{"formula": "Si diffusion along the Σ3 (112)[1-10] symmetric tilt grain boundary in bcc Mo", "xc": "DFT (PBEsol)", "remark": "the same calculation in r2SCAN missed its lab check", "activation enthalpy of diffusion in the [1-10] direction, including any defect formation enthalpy [eV]": 3.90, "activation enthalpy of diffusion in the [11-1] direction, including any defect formation enthalpy [eV]": 3.82, "minimum activation energy over directions, referenced to bulk diffusion [eV]": -0.26, "activation energy of the triple product sδD_gb minus that of bulk diffusion (easiest direction) [eV]": -0.40}
{"formula": "Zr grain-boundary diffusion in the (11-21)[1-100] symmetric tilt GB of HCP Ru", "xc": "RPBE", "remark": "the same calculation in r2SCAN missed its lab check", "activation enthalpy of diffusion in the [1-100] direction, including any defect formation enthalpy [eV]": 2.97, "activation enthalpy of diffusion in the [11-2-6] direction, including any defect formation enthalpy [eV]": 2.99, "minimum activation energy over directions, referenced to bulk diffusion [eV]": -1.46, "activation energy of the triple product sδD_gb minus that of bulk diffusion (easiest direction) [eV]": -1.96}
{"formula": "B diffusion along the coincidence interface of Ir(111) with Ti-terminated TiN(111)", "case": "matched at 16:13 surface cells, rotated by 13.9°, TiN strained by 0.8% and 0.8%", "xc": "RPBE", "remark": "the same calculation in r2SCAN missed its lab check; an idealized interface", "activation enthalpy of diffusion in the [-101] direction, including any defect formation enthalpy [eV]": 2.14, "activation enthalpy of diffusion in the [1-21] direction, including any defect formation enthalpy [eV]": 2.14, "minimum activation energy over directions, referenced to bulk diffusion [eV]": -0.12, "activation energy of the triple product sδD_gb minus that of bulk diffusion (easiest direction) [eV]": -0.88}
{"formula": "Pt diffusion in bulk fcc Rh", "xc": "RPBE", "remark": "the same calculation in r2SCAN missed its lab check", "activation enthalpy of diffusion, including any defect formation enthalpy [eV]": 3.35}
{"formula": "volume diffusion of hydrogen in tungsten", "xc": "RPBE", "remark": "the same calculation in r2SCAN missed its lab check", "activation enthalpy of diffusion, including any defect formation enthalpy [eV]": 0.20}
{"formula": "intergranular diffusion of Al along the Σ9 (114)[1-10] symmetric tilt boundary in fcc Cu", "xc": "RPBE", "remark": "the same calculation in r2SCAN missed its lab check", "activation enthalpy of diffusion in the [1-10] direction, including any defect formation enthalpy [eV]": 1.26, "activation enthalpy of diffusion in the [22-1] direction, including any defect formation enthalpy [eV]": 1.34}
{"formula": "diffusion of C along the Ir(111)–TaN(0001) coincidence boundary, with N-terminated WC-type TaN", "case": "near-coincidence 16:13 cell, rotated through 13.9°, TaN layer under 2.7% and 2.7% in-plane strain", "xc": "DFT (PBEsol)", "remark": "the same calculation in r2SCAN missed its lab check; an idealized interface", "activation enthalpy of diffusion in the [-101] direction, including any defect formation enthalpy [eV]": 1.48, "activation enthalpy of diffusion in the [1-21] direction, including any defect formation enthalpy [eV]": 1.48, "minimum activation energy over directions, referenced to bulk diffusion [eV]": -0.25, "activation energy of the triple product sδD_gb minus that of bulk diffusion (easiest direction) [eV]": -1.91}
{"formula": "Co diffusion along the coherent interface of Cu(111) with two sheets of h-BN", "case": "matched at 1:1 surface cells, rotated by 0°, BN strained by 0.7% and 0.7%", "xc": "r2SCAN+rVV10", "remark": "the same calculation in r2SCAN missed its lab check; an idealized interface", "activation enthalpy of diffusion in the [-101] direction, including any defect formation enthalpy [eV]": 1.48, "activation enthalpy of diffusion in the [1-21] direction, including any defect formation enthalpy [eV]": 1.48, "minimum activation energy over directions, referenced to bulk diffusion [eV]": -0.63, "activation energy of the triple product sδD_gb minus that of bulk diffusion (easiest direction) [eV]": -0.62}
{"formula": "Zn diffusion in bulk fcc Ir", "xc": "RPBE", "remark": "the same calculation in r2SCAN missed its lab check", "activation enthalpy of diffusion, including any defect formation enthalpy [eV]": 3.88}
{"formula": "intergranular diffusion of Mg along the Σ9 (221)[1-10] symmetric tilt boundary in fcc Al", "xc": "DFT (PBEsol)", "remark": "the same calculation in r2SCAN missed its lab check; may depend on the cell's width", "activation enthalpy of diffusion in the [1-10] direction, including any defect formation enthalpy [eV]": 0.70, "minimum activation energy over directions, referenced to bulk diffusion [eV]": -0.63, "activation energy of the triple product sδD_gb minus that of bulk diffusion (easiest direction) [eV]": -0.77}
{"formula": "Ti diffusion along the coincidence interface of Mo(001) with TiN(001)", "case": "near-coincidence 8:9 cell, rotated through 45°, TiN layer under -0.7% and -0.7% in-plane strain", "xc": "DFT (PBEsol)", "remark": "the same calculation in r2SCAN missed its lab check; an idealized interface", "activation enthalpy of diffusion in the [010] direction, including any defect formation enthalpy [eV]": 2.41, "activation enthalpy of diffusion in the [-100] direction, including any defect formation enthalpy [eV]": 2.41, "minimum activation energy over directions, referenced to bulk diffusion [eV]": -1.97, "activation energy of the triple product sδD_gb minus that of bulk diffusion (easiest direction) [eV]": -2.19}
{"formula": "N diffusion along the coincidence interface of Ir(111) with N-terminated wurtzite AlN(000-1)", "case": "near-coincidence 4:3 cell, rotated through 30°, AlN layer under 1% and 1% in-plane strain", "xc": "DFT (r2SCAN)", "remark": "this method missed its lab check; an idealized interface", "activation enthalpy of diffusion in the [-101] direction, including any defect formation enthalpy [eV]": 0.95, "activation enthalpy of diffusion in the [1-21] direction, including any defect formation enthalpy [eV]": 0.95, "minimum activation energy over directions, referenced to bulk diffusion [eV]": -1.31, "activation energy of the triple product sδD_gb minus that of bulk diffusion (easiest direction) [eV]": -3.05}
{"formula": "diffusion of H along the Rh(111)–TaN(0001) coincidence boundary, with Ta-terminated WC-type TaN", "case": "near-coincidence 16:13 cell, rotated through 13.9°, TaN layer under 1.5% and 1.5% in-plane strain", "xc": "DFT (r2SCAN)", "remark": "this method missed its lab check; an idealized interface", "activation enthalpy of diffusion in the [-101] direction, including any defect formation enthalpy [eV]": 0.68, "activation enthalpy of diffusion in the [1-21] direction, including any defect formation enthalpy [eV]": 0.68, "minimum activation energy over directions, referenced to bulk diffusion [eV]": 0.30, "activation energy of the triple product sδD_gb minus that of bulk diffusion (easiest direction) [eV]": -0.19}
{"formula": "Cl diffusion along the coincidence interface of Cu(111) with N-terminated WC-type TaN(0001)", "case": "matched at 4:3 surface cells, rotated by 30°, TaN strained by -0.6% and -0.6%", "xc": "DFT (r2SCAN)", "remark": "this method missed its lab check; an idealized interface", "activation enthalpy of diffusion in the [-101] direction, including any defect formation enthalpy [eV]": 0.87, "activation enthalpy of diffusion in the [1-21] direction, including any defect formation enthalpy [eV]": 0.87, "minimum activation energy over directions, referenced to bulk diffusion [eV]": -0.58, "activation energy of the triple product sδD_gb minus that of bulk diffusion (easiest direction) [eV]": -0.97}
{"formula": "F diffusion along the coincidence interface of Rh(111) with bcc Ta(110)", "case": "6:5 interface supercell, azimuthal rotation 19.5°, misfit strain of -0.4% and -2.4% taken up by Ta", "xc": "DFT (r2SCAN)", "remark": "this method missed its lab check; an idealized interface; the defect probably lies lower away from the interface", "activation enthalpy of diffusion in the [-101] direction, including any defect formation enthalpy [eV]": 0.60}
{"formula": "Bi diffusion along the coincidence interface of Cu(111) with Ru(0001)", "case": "matched at 13:12 surface cells, rotated by 16.1°, Ru strained by -2.7% and -2.7%", "xc": "RPBE", "remark": "the same calculation in r2SCAN missed its lab check; an idealized interface", "activation enthalpy of diffusion in the [-101] direction, including any defect formation enthalpy [eV]": 1.26, "activation enthalpy of diffusion in the [1-21] direction, including any defect formation enthalpy [eV]": 1.26, "minimum activation energy over directions, referenced to bulk diffusion [eV]": 0.00, "activation energy of the triple product sδD_gb minus that of bulk diffusion (easiest direction) [eV]": -0.57}
{"formula": "Be diffusion along the coincidence interface between Rh (111) and the O-terminated (0001) face of α-quartz SiO2", "case": "near-coincidence 13:4 cell, rotated through 13.9°, SiO2 layer under -1.5% and -1.5% in-plane strain", "xc": "DFT (PBEsol)", "remark": "the same calculation in r2SCAN missed its lab check; an idealized interface", "activation enthalpy of diffusion in the [-101] direction, including any defect formation enthalpy [eV]": 1.39, "activation enthalpy of diffusion in the [1-21] direction, including any defect formation enthalpy [eV]": 1.39, "minimum activation energy over directions, referenced to bulk diffusion [eV]": -1.97, "activation energy of the triple product sδD_gb minus that of bulk diffusion (easiest direction) [eV]": -4.82}
{"formula": "oxygen migration along a Σ5 [001](210) symmetric tilt grain boundary of bcc-Nb", "xc": "RPBE", "remark": "the same calculation in r2SCAN missed its lab check", "activation enthalpy of diffusion in the [001] direction, including any defect formation enthalpy [eV]": 0.95, "activation enthalpy of diffusion in the [1-20] direction, including any defect formation enthalpy [eV]": 1.41, "minimum activation energy over directions, referenced to bulk diffusion [eV]": 0.02, "activation energy of the triple product sδD_gb minus that of bulk diffusion (easiest direction) [eV]": -0.35}
{"formula": "Mg atom migration along the coincidence-matched Cu(111)/TiN(111) heterointerface with Ti-terminated TiN", "case": "near-coincidence 4:3 cell, rotated through 30°, TiN layer under -2.4% and -2.4% in-plane strain", "xc": "DFT (r2SCAN)", "remark": "this method missed its lab check; an idealized interface", "activation enthalpy of diffusion in the [-101] direction, including any defect formation enthalpy [eV]": 1.47, "activation enthalpy of diffusion in the [1-21] direction, including any defect formation enthalpy [eV]": 1.47, "minimum activation energy over directions, referenced to bulk diffusion [eV]": -0.32, "activation energy of the triple product sδD_gb minus that of bulk diffusion (easiest direction) [eV]": -0.33}
{"formula": "Cu diffusion along the coincidence interface of Ru(0001) with bcc Ta(110)", "case": "matched at 6:5 surface cells, rotated by 19.5°, Ta strained by 0.2% and -1.8%", "xc": "DFT (r2SCAN)", "remark": "this method missed its lab check; an idealized interface; metastable, as the host can rebuild around the defect", "activation enthalpy of diffusion in the [2-1-10] direction, including any defect formation enthalpy [eV]": 3.59, "activation enthalpy of diffusion in the [01-10] direction, including any defect formation enthalpy [eV]": 3.59}